Simulation summary

HSE06 + SOC predicts that holes in BeS (P6_3mc) has a Seebeck coefficient at 900 K (doping 1e+18 per cm³) of 725 μV/K, a Seebeck coefficient at 900 K (doping 1e+19 per cm³) of 527 μV/K, a Seebeck coefficient at 900 K (doping 1e+20 per cm³) of 333 μV/K and a Seebeck coefficient at 900 K (doping 1e+21 per cm³) of 154 μV/K. r2SCAN predicts that the 197Au Mössbauer parameters of SrAuSn (P-6m2) has a quadrupole splitting (Au) of 4.85 mm/s, a field gradient Vzz (Au) of 45.7 ×10²¹ V/m² and a field gradient's asymmetry (Au) of 0.00. r2SCAN predicts that Sr2Ni3IrAs4 (P-4m2) has a quadrupole coupling size (Ir) of 163 MHz and a highest NQR line (Ir) of 81.4 MHz. r2SCAN + SOC gives FeNi3Cu (P21/m) an orbital moments (spins along b, Fe) of 0.055 μB, an orbital moments (spins along [1 0 0.31], Fe) of 0.053 μB and an orbital moments (spins along [1 0 0.31], Cu) of 0.003 μB. r2SCAN predicts that ScIrSn2 (Cmcm) has a quadrupole coupling size (Ir) of 248 MHz and a highest NQR line (Ir) of 127 MHz. r2SCAN with HSE06 band edges predicts that the point defect La_Ba in BaGe4O9 (P321) (in the growth that favours it most) (remark: further charges may be stable; The perfect crystal gains by a distortion that a defect or a carrier set off in another calculation, so it is probably unstable at 0 K, and these numbers are for the undistorted form) has a formation energy with Fermi level in mid gap of -0.02 eV. r2SCAN predicts that Pt2CuAu (C2/m) has a field gradient Vzz (Pt) of -4.10 ×10²¹ V/m² and a field gradient's asymmetry (Pt) of 0.11. r2SCAN gives Nb2NiIr (P4/mmm) a field gradient Vzz (Ir) of -4.40 ×10²¹ V/m², a field gradient's asymmetry (Ir) of 0.00, a quadrupole coupling size (Ir) of 86.8 MHz and a highest NQR line (Ir) of 43.4 MHz. r2SCAN+rVV10 predicts that Na2CePuSe4 (P2/m) has a magnetisation of 0.33 T. r2SCAN+rVV10 gives MoSi2N4/BiTeCl bilayer (remark: unreliable, as it has next to no gap) an interface dipole of -0.043 eV. r2SCAN gives TiCo2Pt (P4/mmm) (remark: metallic, and in good metals electrons carry most of the heat) a bulk over shear modulus of 1.83, a longitudinal sound speed of 5.44 km/s, a transverse sound speed of 3.06 km/s, a mean sound speed of 3.41 km/s, a Debye temperature of 432 K and a minimum lattice thermal conductivity of 1.2 W/(m K). r2SCAN with HSE06 band edges predicts that the point defect S_N in ThNF (R-3m) (in the growth that favours it most) has a formation energy with Fermi level at valence band top (charge +1) of -0.48 eV. GW (G₀W₀@r2SCAN) gives Bi3CuO6 (P2/m) a calculated band gap of 1.3 eV. r2SCAN with HSE06 band edges predicts that the point defect Mn_Ga in CuPt-ordered GaAlAs2 (in the growth that favours it most) (remark: further charges may be stable) has a formation energy with Fermi level at valence band top (charge 0) of 1.19 eV. r2SCAN gives CaMg2(PO4)2 (P-3) (at 300 K) a lattice thermal conductivity within one 100 nm grain (a) of 3.0 W/(m K), a lattice thermal conductivity within one 100 nm grain (b) of 3.0 W/(m K) and a lattice thermal conductivity within one 100 nm grain (c) of 2.6 W/(m K). r2SCAN gives the 197Au Mössbauer parameters of BaAu4In2 (I4/mmm) a quadrupole splitting (Au) of 0.85 mm/s, a field gradient Vzz (Au) of 7.10 ×10²¹ V/m² and a field gradient's asymmetry (Au) of 0.91.